Calculated properties

According to HSE06-D3(BJ)//r2SCAN+rVV10 with a CCSD(T) cluster correction, the etch step (*O)SiF3 + H2O(g) → *OH + SiF3(OH)(g) (H2O breaking the last Si-O back bond; once the site has reacted with 2 HF) on amorphous SiO2 with a free OH density of 1.4 nm⁻² (reaction site: Si, initial bonds to F: 1.56, 1.57 and 1.58 Å, to O: 1.59 Å, bond broken: 1.59 Å, cell area: 1.45 nm²) (remark: not checked against measurements; one patch of a glass that a learned potential made; one site of one small amorphous model; the surface is metastable, as it has a lower form) has a pre-reaction adsorption energy (negative = favorable) of -0.54 eV, an E_rxn (non-interacting products minus non-interacting reactants) of 0.49 eV, an energy change on forming the adsorbed products from the separated reactants of -0.32 eV and an E_des of the gaseous product of 0.80 eV.